Calculated properties

Compound  Space group  System  Method  Remark  Result
Zn3Al4Ga  R-3m  -  optB88-vdW  doubtful: it relaxed to a cell whose proportions differ from the given one's by over 8%  N(E) within ~0.2 eV of EF 0.343 states/eV per atom
Ag2CuGeSe2Te2  P1  -  GGA-PBEsol  -  density ρ 6.016 g/cm^3; average nearest-neighbor distance ⟨dNN⟩ 2.439 angstrom; lattice constant a 7.267 angstrom; cell parameter along the b axis 7.271 angstrom; unit cell dimension c 8.562 angstrom; mean distance d_avg of the 3 nearest atoms from the Cu site 2.405 angstrom
BeZn2Se2Te  P3m1  (10-10) in-plane biaxial strain of +0.75%  PBEsol+D3  -  calculated energy gap 0.55 eV
Cs3SO4F  P-43m  -  SevenNet-l3i5 (machine-learned potential)  without LO-TO splitting  maximum zone-center phonon frequency (no LO-TO splitting) 1015 1/cm